Computed values

formula, space group, case, theory, calculated band gap [eV]
Sr4ZnCdSn4O2S12, P-4, on the lattice of Sr4ZnCdGe4O2S12, HSE, 3.24
K3RbCdP2, No. 160, -, HSE, 1.44